Simulation summary

r2SCAN predicts that an In atom (neighbours O at 2.04, 2.14, 2.28, 2.41 and 2.58 Å; H at 1.78 Å; nearest metal In at 3.14 Å; 1.78 Å from the defect) at an O vacancy holding one H (charge -1; as H on metal; the missing O was bonded to 2 In and 1 Zn; nearest metals Zn at 1.4 Å, Ga at 1.5 Å, In at 2.4 Å, Zn at 2.9 Å and Zn at 3.5 Å) in amorphous InGaZnO4 quenched at 3 K/ps (remark: not checked against measurements; a learned potential made the glass; metals trap two of the electrons, and in HSE06 such forms are almost never as stable as charge +1; without the cell's charged background, about 0.2 eV higher per unit of positive charge; with the core hole its sign may differ) has an initial-state ΔBE(In 1s) vs. the In mean in the defect-free film of 0.42 eV and a change in the atom's initial-state In 1s binding energy on introducing the defect of 0.44 eV.